Calculated properties

Compound & System & Functional & Remark & Result \\
\hline
a-InGaZnO4 & In atom (bonded to 5 O; 3.69 Å from the defect) at an O vacancy with one H 4.0 Å away (charge -1; as H on metal; the missing O was bonded to 1 In, 1 Ga and 1 Zn; the metals nearest to the vacant site are Ga at 1.4 Å, In at 1.7 Å, Zn at 2.2 Å, Zn at 3.3 Å and In at 3.5 Å) & r²SCAN & such values missed their lab check, which had only other elements; a learned potential made the glass; metals trap two of the electrons, and in HSE06 such forms are almost never as stable as charge +1 & ¹¹⁵In nuclear quadrupole coupling constant (C_Q) 271 MHz; quadrupole asymmetry parameter η 0.34 \\
amorphous In2O3 & In atom (bonded to 6 O; 3.37 Å from the defect) at an O vacancy (charge +2; the missing O was bonded to 3 In; nearest metals In at 2.2 Å, In at 2.4 Å, In at 2.6 Å, In at 3.0 Å and In at 3.4 Å) & HSE06 on r2SCAN geometries & such values missed their lab check, which had only other elements; a learned potential made the glass & ¹¹⁵In nuclear quadrupole coupling constant (C_Q) 157 MHz \\
amorphous In-Ga-O with In:Ga = 2:1 & In atom (bonded to 6 O; 2.91 Å from the defect) at interstitial H (charge +1; as a hydroxyl; nearest metals Ga at 2.4 Å, In at 2.6 Å, Ga at 2.9 Å, In at 2.9 Å and In at 3.1 Å) & LAK on r2SCAN geometries & such values missed their lab check, which had only other elements; a learned potential made the glass & ¹¹⁵In nuclear quadrupole coupling constant (C_Q) 243 MHz \\
amorphous mixed oxide of indium, gallium and zinc in the atomic proportions 2:3:1 & In atom (bonded to 5 O; to 4 O without the defect; 3.17 Å from the defect) at interstitial H (charge -1; as H on metal; nearest metals Ga at 1.7 Å, Zn at 1.8 Å, Ga at 2.7 Å, Ga at 3.1 Å and In at 3.2 Å) & HSE06 on r2SCAN geometries & such values missed their lab check, which had only other elements; a learned potential made the glass; usually not the lowest form at this charge & ¹¹⁵In nuclear quadrupole coupling constant (C_Q) -361 MHz \\
amorphous In-Ga-O with In:Ga = 1:1 & In atom (bonded to 5 O at 2.09 to 2.18 Å), pristine, quenched model 6 & r2SCAN with semicore states & such values missed their lab check, which had only other elements; a learned potential made the glass & ¹¹⁵In nuclear quadrupole coupling constant (C_Q) -134 MHz \\
amorphous In-Zn-O with In:Zn = 2:1 & In atom (bonded to 5 O at 2.05 to 2.25 Å), pristine, quenched model 6 & r2SCAN with semicore states & such values missed their lab check, which had only other elements; a learned potential made the glass & ¹¹⁵In nuclear quadrupole coupling constant (C_Q) -217 MHz \\
amorphous In-Ga-Zn oxide (In:Ga:Zn = 5:1:6) & In atom (bonded to 5 O; 3.58 Å from the defect) at interstitial H (charge -1; as a hydroxyl; nearest metals Zn at 2.5 Å, Zn at 2.6 Å, Ga at 2.6 Å, Zn at 2.7 Å and Zn at 3.0 Å) & r²SCAN & such values missed their lab check, which had only other elements; a learned potential made the glass; it may ionize in a larger cell; metals trap two of the electrons, and in HSE06 such forms are almost never as stable as charge +1; includes a lasting rearrangement of the glass & ¹¹⁵In nuclear quadrupole coupling constant (C_Q) 173 MHz; quadrupole asymmetry parameter η 0.63 \\
amorphous In-Zn-O with In:Zn = 5:1 & In atom (bonded to 5 O; 3.78 Å from the defect) at interstitial H (charge +1; as a hydroxyl; nearest metals Zn at 2.3 Å, In at 2.4 Å, In at 2.4 Å, In at 2.6 Å and In at 3.7 Å) & HSE06 on r2SCAN geometries & such values missed their lab check, which had only other elements; a learned potential made the glass; the sign means little, as η is near 1 & ¹¹⁵In nuclear quadrupole coupling constant (C_Q) 326 MHz \\
amorphous In-Ga-Zn oxide (In:Ga:Zn = 3:2:1) & In atom (bonded to 5 O; 2.69 Å from the defect) at interstitial H (charge -1; as a hydroxyl; nearest metals Ga at 2.6 Å, In at 2.7 Å, In at 2.8 Å, In at 3.0 Å and In at 3.4 Å) & HSE06 on r2SCAN geometries & such values missed their lab check, which had only other elements; a learned potential made the glass; it may ionize in a larger cell; metals trap two of the electrons, and in HSE06 such forms are almost never as stable as charge +1 & ¹¹⁵In nuclear quadrupole coupling constant (C_Q) -332 MHz \\
amorphous In-Ga-Zn oxide (In:Ga:Zn = 10:1:1) & In atom (bonded to 6 O; to 5 O without the defect; 2.98 Å from the defect) at an O vacancy holding two H (charge +2; as one H on metal and a hydroxyl; the missing O was bonded to 3 In and 1 Ga; nearest metals Ga at 1.8 Å, In at 2.2 Å, In at 2.5 Å, In at 2.8 Å and In at 3.6 Å) & LAK on r2SCAN geometries & such values missed their lab check, which had only other elements; a learned potential made the glass; includes a lasting rearrangement of the glass; the sign means little, as η is near 1 & ¹¹⁵In nuclear quadrupole coupling constant (C_Q) -200 MHz \\
amorphous In-Ga-Zn oxide (In:Ga:Zn = 3:1:1) & In atom (neighbours O at 2.11, 2.15, 2.18, 2.21 and 2.36 Å; H at 1.84 Å; nearest metal Ga at 3.14 Å; 1.84 Å from the defect) at an O vacancy with one H 3.6 Å away (charge -1; as H on metal; the missing O was bonded to 3 In; the metals nearest to the vacant site are Ga at 1.7 Å, In at 1.7 Å, In at 2.3 Å, In at 3.1 Å and In at 3.1 Å) & HSE06 on r2SCAN geometries & such values missed their lab check, which had only other elements; a learned potential made the glass; it may ionize in a larger cell; metals trap two of the electrons, and in HSE06 such forms are almost never as stable as charge +1 & ¹¹⁵In nuclear quadrupole coupling constant (C_Q) 274 MHz; quadrupole asymmetry parameter η 0.83 \\
amorphous mixed oxide of indium, gallium and zinc in the atomic proportions 2:1:3 & In atom (with a share of the trapped electrons; neighbours O at 2.13, 2.36, 2.37 and 2.41 Å; nearest metal Zn at 3.17 Å; 2.02 Å from the defect) at an O vacancy (charge 0; the missing O was bonded to 2 In and 1 Zn; nearest metals In at 2.0 Å, Zn at 2.3 Å, In at 2.6 Å, Zn at 2.6 Å and In at 3.0 Å) & r²SCAN & such values missed their lab check, which had only other elements; a learned potential made the glass; it may ionize in a larger cell & ¹¹⁵In nuclear quadrupole coupling constant (C_Q) -233 MHz; quadrupole asymmetry parameter η 0.33 \\
amorphous In-Ga-O with In:Ga = 1:2 & In atom (bonded to 6 O; 4.00 Å from the defect) at an O vacancy holding one H (charge -1; as H on metal; the missing O was bonded to 1 In and 2 Ga; nearest metals Ga at 1.7 Å, Ga at 1.9 Å, In at 2.2 Å, In at 3.2 Å and Ga at 3.5 Å) & LAK on r2SCAN geometries & such values missed their lab check, which had only other elements; a learned potential made the glass; the structure isn't a minimum in HSE06; metals trap two of the electrons, and in HSE06 such forms are almost never as stable as charge +1 & ¹¹⁵In nuclear quadrupole coupling constant (C_Q) 119 MHz \\
amorphous mixed oxide of indium, gallium and zinc in the atomic proportions 4:1:1 & In atom (bonded to 6 O at 2.06 to 2.44 Å), pristine, quenched model 7 & r2SCAN with semicore states & such values missed their lab check, which had only other elements; a learned potential made the glass; the sign means little, as η is near 1 & ¹¹⁵In nuclear quadrupole coupling constant (C_Q) 175 MHz \\
amorphous In-Zn-O with In:Zn = 1:2 & In atom (bonded to 6 O; 3.93 Å from the defect) at an O vacancy (charge +2; the missing O was bonded to 4 Zn; nearest metals Zn at 2.0 Å, Zn at 2.4 Å, Zn at 2.8 Å, Zn at 2.8 Å and Zn at 3.1 Å) & LAK on r2SCAN geometries & such values missed their lab check, which had only other elements; a learned potential made the glass; includes a lasting rearrangement of the glass & ¹¹⁵In nuclear quadrupole coupling constant (C_Q) -103 MHz \\